{"formula": "Sn3PtS3Se3Te2", "sg": "Pm, #6", "xc": "GGA-PBEsol", "density ρ [g cm⁻³]": 6.266, "average nearest-neighbor distance [Å]": 2.598, "lattice parameter a [Å]": 6.139, "unit-cell parameter b [Å]": 3.748, "length of lattice vector c [Å]": 13.13, "conventional unit cell angle β [deg]": 90.67}
{"formula": "SnGeSi6", "sg": "Amm2", "xc": "GGA-PBE", "density ρ [g cm⁻³]": 3.316, "average nearest-neighbor distance [Å]": 2.420, "lattice parameter a [Å]": 3.979, "unit-cell parameter b [Å]": 8.004, "length of lattice vector c [Å]": 11.31, "average distance from Ge to its 4 nearest neighbors [Å]": 2.476}
{"formula": "Lu2AlGaO6", "sg": "R3, #146", "xc": "GGA-PBE", "density ρ [g cm⁻³]": 7.843, "average nearest-neighbor distance [Å]": 2.008, "average distance from Al to its 6 nearest neighbors [Å]": 1.978, "average distance from Ga to its 6 nearest neighbors [Å]": 2.085}
{"formula": "TiSiN2O", "sg": "Cc", "xc": "GGA-PBEsol", "density ρ [g cm⁻³]": 2.826, "average nearest-neighbor distance [Å]": 1.710, "lattice parameter a [Å]": 9.548, "unit-cell parameter b [Å]": 5.806, "length of lattice vector c [Å]": 5.087, "conventional unit cell angle β [deg]": 90.11}